DFT results

Task: estimate the DD-PBE0 on HSE06 geometries result for Mg on a lattice site (MgSi) in diamond cubic Si in Fd-3m, no. 227 (charge -1, spin 1/2, about C3v symmetry, nucleus: Si with 3 Si at 2.32 to 2.34 Å and 1 Mg at 2.51 Å, 4.17 Å from the atom with the most spin, mean of 3 alike) (remark: rough, as it's sensitive to the k-mesh; the isotropic part lacks core polarization).
Answer: isotropic ²⁹Si hyperfine coupling a -8.54 MHz and axial ²⁹Si hyperfine coupling b (A∥ = a + 2b) -4.01 MHz